Within PBEsol (partly with r2SCAN force constants) + T-matrix and Boltzmann transport, Be(In) in InP (charge -1, no free-carrier scattering, 1e20 defects/cm³) (remark: the same calculation in r2SCAN missed its lab check on dopants that give free carriers) is found to have a lattice thermal conductivity at 300 K (with only the defect's mass change) of 28.6 W/(m K).

F(Sb) in GaSb (neutral, F relaxed off the site, like an interstitial beside a vacancy, 1e20 defects/cm³) was studied in PBEsol (partly with r2SCAN force constants) + T-matrix and Boltzmann transport (remark: the same calculation in r2SCAN missed its lab check; from a small supercell, whose images affect the defect strongly; the host's gap nearly or wholly closes in this functional; sensitive to a small gap between the defect's levels), where its lattice thermal conductivity at 300 K (free paths limited by boundaries to 20 nm) equals 2.52 W/(m K), its lattice thermal conductivity at 300 K (free paths limited by boundaries to 100 nm) equals 4.09 W/(m K) and its lattice thermal conductivity at 300 K (free paths limited by boundaries to 1000 nm) equals 6.51 W/(m K).

Within PBEsol (partly with r2SCAN force constants) + T-matrix and Boltzmann transport, Sb on Ga's site in β-Ga2O3 (C2/m) (octahedral Ga site, charge +2, no free-carrier scattering, averaged over directions) (remark: the same calculation in r2SCAN missed its lab check on dopants that give free carriers; the defect's scattering is probably a little low) is found to have a lattice thermal conductivity at 300 K (1e17 defects/cm³) of 17.0 W/(m K), a lattice thermal conductivity at 300 K (1e18 defects/cm³) of 16.9 W/(m K), a lattice thermal conductivity at 300 K (1e19 defects/cm³) of 16.8 W/(m K), a lattice thermal conductivity at 300 K (1e20 defects/cm³) of 15.5 W/(m K) and a lattice thermal conductivity at 300 K (1e21 defects/cm³) of 10.4 W/(m K).

Within HSE06 (partly with r2SCAN force constants) + T-matrix and Boltzmann transport, P(In) in rhombohedral ZnInGaO4 (R3m) (ordered model, charge +2, no free-carrier scattering, 1e20 defects/cm³) (remark: the same calculation in r2SCAN missed its lab check on dopants that give free carriers; the defect's scattering is probably a little low; the real, disordered material conducts heat much less well) is found to have a lattice thermal conductivity at 300 K (perpendicular to c) of 21.8 W/(m K) and a lattice thermal conductivity at 300 K (along c) of 16.2 W/(m K).

monoclinic HfO2 (P21/c) (axes a < b < c) was studied in PBEsol (partly with r2SCAN force constants) + Boltzmann transport (3- and 4-phonon and isotope scattering) (remark: not checked against measurements; the host's anharmonic force constants fit less well than usual), where its lattice thermal conductivity at 300 K (along a) equals 13.1 W/(m K), its lattice thermal conductivity at 300 K (along b) equals 15.1 W/(m K) and its lattice thermal conductivity at 300 K (perpendicular to a and b) equals 11.3 W/(m K). In the lab, it shows a thermal conductivity of 1.14 W/(m K) (monoclinic).

Nb(C) in 4H-SiC (4H polytype, quasi-cubic (k) C site, charge +1, Nb relaxed off the site, no free-carrier scattering, 1e20 defects/cm³) was studied in PBEsol (partly with r2SCAN force constants) + T-matrix and Boltzmann transport (remark: the same calculation in r2SCAN missed its lab check on dopants that give free carriers; the defect's scattering is probably a little low; from a small supercell, whose images affect the defect strongly), where its lattice thermal conductivity at 300 K (perpendicular to c) equals 126 W/(m K) and its lattice thermal conductivity at 300 K (along c) equals 119 W/(m K).

Interstitial Ni in C (Fd-3m) (neutral) was studied in r2SCAN + T-matrix and Boltzmann transport (remark: this method missed its lab check), where its lattice thermal conductivity at 300 K (1e17 defects/cm³) equals 2270 W/(m K), its lattice thermal conductivity at 300 K (1e18 defects/cm³) equals 2050 W/(m K), its lattice thermal conductivity at 300 K (1e19 defects/cm³) equals 1260 W/(m K) and its lattice thermal conductivity at 300 K (1e20 defects/cm³) equals 338 W/(m K).

Sb(Ge) in zinc-blende GeSi (ordered model, charge +1, no free-carrier scattering) was studied in HSE06 (partly with r2SCAN force constants) + T-matrix and Boltzmann transport (remark: the same calculation in r2SCAN missed its lab check on dopants that give free carriers; the real, disordered material conducts heat much less well), where its lattice thermal conductivity at 300 K (1e17 defects/cm³) equals 133 W/(m K), its lattice thermal conductivity at 300 K (1e18 defects/cm³) equals 131 W/(m K), its lattice thermal conductivity at 300 K (1e19 defects/cm³) equals 121 W/(m K), its lattice thermal conductivity at 300 K (1e20 defects/cm³) equals 79.4 W/(m K) and its lattice thermal conductivity at 300 K (1e21 defects/cm³) equals 33.2 W/(m K).

Si(Be) in wurtzite BeO (charge +2, no free-carrier scattering, 1e20 defects/cm³, averaged over directions) was studied in HSE06 (partly with r2SCAN force constants) + T-matrix and Boltzmann transport (remark: the same calculation in r2SCAN missed its lab check on dopants that give free carriers), where its lattice thermal conductivity at 300 K (with only the defect's mass change) equals 245 W/(m K).

Within HSE06 (partly with r2SCAN force constants) + T-matrix and Boltzmann transport, Si(i) in InAs (charge +2, no free-carrier scattering, 1e20 defects/cm³) (remark: the same calculation in r2SCAN missed its lab check on dopants that give free carriers; the defect's scattering is probably a little low) is found to have a lattice thermal conductivity at 300 K (free paths limited by boundaries to 20 nm) of 2.55 W/(m K), a lattice thermal conductivity at 300 K (free paths limited by boundaries to 100 nm) of 5.07 W/(m K) and a lattice thermal conductivity at 300 K (free paths limited by boundaries to 1000 nm) of 10.7 W/(m K).

Within PBEsol (partly with r2SCAN force constants) + T-matrix and Boltzmann transport, Sr(In) in bixbyite In2O3 (S6-symmetric In site, charge -1, no free-carrier scattering) (remark: the same calculation in r2SCAN missed its lab check on dopants that give free carriers; the defect's scattering is probably a little low) is found to have a lattice thermal conductivity at 300 K (1e17 defects/cm³) of 12.8 W/(m K), a lattice thermal conductivity at 300 K (1e18 defects/cm³) of 12.8 W/(m K), a lattice thermal conductivity at 300 K (1e19 defects/cm³) of 12.6 W/(m K), a lattice thermal conductivity at 300 K (1e20 defects/cm³) of 11.6 W/(m K) and a lattice thermal conductivity at 300 K (1e21 defects/cm³) of 8.67 W/(m K).

Within HSE06 (partly with r2SCAN force constants) + T-matrix and Boltzmann transport, Ga(Al) in AlAs (neutral) (remark: the same calculation in r2SCAN missed its lab check) is found to have a lattice thermal conductivity at 300 K (1e17 defects/cm³) of 100 W/(m K), a lattice thermal conductivity at 300 K (1e18 defects/cm³) of 99.1 W/(m K), a lattice thermal conductivity at 300 K (1e19 defects/cm³) of 91.5 W/(m K), a lattice thermal conductivity at 300 K (1e20 defects/cm³) of 59.9 W/(m K) and a lattice thermal conductivity at 300 K (1e21 defects/cm³) of 25.6 W/(m K).